First-principles data

crystal, space group, method, volume [Å³ per atom]
orthorhombic Cs₃Rb₃Zn₂HgTe₃, Imm2, r2SCAN meta-GGA, 42.8